Cd$_{2}$Be$_{2}$STe$_{3}$ [Pmm2] | PET-MAD-S 1.6 (machine-learned potential) | lowest zone-centre optic mode frequency (negative when imaginary): 29.63 1/cm
NbCoIrSi2 [I-4m2] | GGA-PBEsol | computed E$_{g}$: 0.00 eV
CsKTe [R-3m] | r2SCAN+D4 (remark: without LO-TO splitting) | ω$_{max}$(Γ): 116 1/cm
HfZrMn2Fe2P4 [C222] | MACE-MPA-0 (machine-learned potential) | B$_{0}$: 169 GPa
Al4SnSb [P4/mmm] | revTPSS | N(E) within ~0.2 eV of E$_{F}$: 0.460 states/eV per atom
Pb$_{5}$S$_{4}$Te [R$\bar{3}$m] | r2SCAN+rVV10 (remark: doubtful) | electron band mass: 0.16 m_e
intermetallic ScGa$_{2}$ [P6/mmm] | HSE03 | N(E) within ~0.2 eV of E$_{F}$: 0.365 states/eV per atom | average electron speed at the Fermi level: 5.891 10⁵ m/s
lithium nitride (LiN$_{3}$) [R$\bar{3}$m] | DD-r2SCANH | computed smallest valence-to-conduction band gap at the same k-point: 7.569 eV